Computed values

compound	space group	case	theory	result	experiment
triclinic vanadium chromium silver oxide V4Cr3AgO12	#1	-	PBE+U	maximum site-projected spin moment 3.040 μ_B	-
orthorhombic FeCoPtNi intermetallic	#47	-	r2SCAN	near-Fermi-level density of states (DOS, window half-width ≈ 0.2 eV) 0.467 states/eV per atom; avg. Fermi velocity vF 4.588 10⁵ m/s; spin polarization P close to the Fermi level -37.92 %; maximum site-projected spin moment 3.141 μ_B	-
gold	-	-	rev-vdW-DF2	near-Fermi-level density of states (DOS, window half-width ≈ 0.2 eV) 0.286 states/eV per atom; avg. Fermi velocity vF 13.42 10⁵ m/s; Hill shear modulus 20.50 GPa; polycrystalline Young's modulus (Hill) 58.93 GPa; stiffness matrix element C11 171.4 GPa; stiffness matrix element C12 149.0 GPa	shear modulus = 27.5 GPa, Young's modulus = 79 GPa (fcc), C11 = 186 GPa (fcc), C12 = 157 GPa (fcc, single crystal, 298 K)
Nb3CrN4	Imm2	-1.5% biaxial strain in the (010) plane	r2SCAN	cell volume per atom 10 A^3/atom	-
monoclinic Cd3In2GeO8	#8	biaxially strained by -1.5% in the (001) plane	PBE+D3	calculated minimum direct band gap 0.617 eV	-
CrPtAs	P-62m	on the lattice of CrNiAs	LDA	near-Fermi-level density of states (DOS, window half-width ≈ 0.2 eV) 0.472 states/eV per atom; spin polarization P close to the Fermi level 55.16 %; maximum site-projected spin moment 2.901 μ_B	-
monoclinic HfSi3C3Sn	#8	-	rSCAN	near-Fermi-level density of states (DOS, window half-width ≈ 0.2 eV) 0.237 states/eV per atom	-
PbSi7C8	P3m1	-	GLLB-SC	electron band mass 0.46 m_0	-